Task: estimate the PBE0-D3(BJ)//ωB97X-D3(BJ) result for the IrO2(OH) + OH dissociation channel of the isolated IrO2(OH)2 molecule (remark: not checked against measurements).
Answer: bond dissociation energy (BDE) at 0 K 1.72 eV

Q: What does CCSD(T)//ωB97X-D3(BJ) give for the gas-phase dissociation CF3CH=CHCF3 → CF3CHCCF3 + H (parent molecule: (E)-1,1,1,4,4,4-hexafluoro-2-butene) (remark: not checked against measurements)?
A: The bond dissociation energy (BDE) at 0 K is 4.92 eV.

Q: What does B2GP-PLYP-D3(BJ)//ωB97X-D3(BJ) give for the gas-phase dissociation La(iPrCp) → La + iPrCp (remark: not checked against measurements; a ground state's spin is unsure; spin-contaminated; an atom's spin-orbit lowering may be too small)?
A: The bond dissociation energy (BDE) at 0 K is 4.24 eV.

Q: What does B2GP-PLYP-D3(BJ)//ωB97X-D3(BJ) give for gas-phase HfOI fragmenting into HfO and atomic iodine (remark: not checked against measurements)?
A: The bond dissociation energy (BDE) at 0 K is 2.91 eV.

Task: estimate the r2SCAN-D4//ωB97X-D3(BJ) result for the gas-phase dissociation IMe → C5H7N2 (SMILES [CH2]n1[c-][n+](C)cc1) + H (parent molecule: 1,3-dimethylimidazol-2-ylidene) (remark: not checked against measurements).
Answer: bond dissociation energy (BDE) at 0 K 3.81 eV

Q: What does r2SCAN-D4//ωB97X-D3(BJ) give for the gas-phase dissociation RhOI → RhO + I (remark: not checked against measurements)?
A: The bond dissociation energy (BDE) at 0 K is 2.52 eV.

Task: estimate the r2SCAN-D4//ωB97X-D3(BJ) result for the gas-phase dissociation GeBrI2 → GeBrI + I (remark: not checked against measurements).
Answer: bond dissociation energy (BDE) at 0 K 1.16 eV

Task: estimate the r2SCAN-D4//ωB97X-D3(BJ) result for the gas-phase dissociation As(NMe2) → As + NMe2 (remark: not checked against measurements; a ground state's spin is unsure).
Answer: bond dissociation energy (BDE) at 0 K 2.15 eV

Q: What does r2SCAN-D4//ωB97X-D3(BJ) give for the gas-phase dissociation BH3(NHMe2) → BH2(NHMe2) + H (remark: not checked against measurements)?
A: The bond dissociation energy (BDE) at 0 K is 4.10 eV.

Q: What does PBE0-D3(BJ)//ωB97X-D3(BJ) give for the gas-phase dissociation MoBr(CO)3 → Mo(CO)3 + Br (remark: not checked against measurements)?
A: The bond dissociation energy (BDE) at 0 K is 3.05 eV.

Task: estimate the B2GP-PLYP-D3(BJ)//ωB97X-D3(BJ) result for the gas-phase dissociation 1-C6H12 → nPr + allyl (parent molecule: 1-hexene, allyl: allyl radical) (remark: not checked against measurements).
Answer: bond dissociation energy (BDE) at 0 K 3.05 eV

Task: estimate the PBE0-D3(BJ)//ωB97X-D3(BJ) result for gas-phase TiClBr2 fragmenting into TiBr2 and atomic chlorine (remark: not checked against measurements).
Answer: bond dissociation energy (BDE) at 0 K 4.41 eV